We ran r2SCAN on AuAg<sub>7</sub>F<sub>12</sub> [Immm] and found that its magnetisation is 0.002 T and its spin polarisation at Fermi level is 56 %.
When AuYSr [P4/nmm] is calculated with r2SCAN, the magnetisation is 0.050 T and the spin polarisation at Fermi level is -19 %.
When Cu<sub>2</sub>BiO<sub>3</sub> [P2<sub>1</sub>/c] is calculated with r2SCAN, the magnetisation is 0.14 T and the spin polarisation at Fermi level is -94 %.
We ran r2SCAN on ScY<sub>5</sub> [Amm2] and found that its magnetisation is 0.24 T and its spin polarisation at Fermi level is -6 %.
We ran r2SCAN on CuFe<sub>3</sub>Ti<sub>4</sub> [P4/mmm] and found that its magnetisation is 0.044 T and its spin polarisation at Fermi level is -6 %.
When SrCrNiAs2 [I-4m2] is calculated with r2SCAN, the magnetisation is 0.24 T and the spin polarisation at Fermi level is 98 %.
When Zr<sub>2</sub>YBa<sub>3</sub>O<sub>9</sub> [P-3m1] is calculated with r2SCAN, the magnetisation is 0.050 T and the spin polarisation at Fermi level is -92 %.
When Ti5CrRu6 [Immm] is calculated with r2SCAN, the magnetisation is 0.15 T and the spin polarisation at Fermi level is 48 %.
When SnU<sub>2</sub>Rb<sub>2</sub>Se<sub>6</sub> [C2/m] is calculated with r2SCAN+rVV10, the magnetisation is 0.13 T and the spin polarisation at Fermi level is 100 %.
When Ag<sub>5</sub>ZrY<sub>4</sub> [P4/mmm] is calculated with r2SCAN, the magnetisation is 0.060 T and the spin polarisation at Fermi level is -1 %.
When ScMg3Ag [Pnma] is calculated with r2SCAN, the magnetisation is 0.051 T and the spin polarisation at Fermi level is 9 %.
When Mo<sub>2</sub>EuFrO<sub>8</sub> [P-3m1] is calculated with r2SCAN+U, the magnetisation is 0.26 T.
We ran r2SCAN on TiSrGe<sub>3</sub> [P6<sub>3</sub>/mmc] and found that its magnetisation is 0.009 T and its spin polarisation at Fermi level is -15 %.
When AgEuP<sub>4</sub>O<sub>12</sub> [P2<sub>1</sub>/c] is calculated with r2SCAN, the magnetisation is 0.30 T.
We ran r2SCAN+U+rVV10 on FeCo<sub>5</sub>O<sub>12</sub> [C2/m] and found that its magnetisation is 0.20 T.
When Sc<sub>8</sub>OS<sub>3</sub> [R-3m] is calculated with r2SCAN, the magnetisation is 0.042 T and the spin polarisation at Fermi level is -19 %.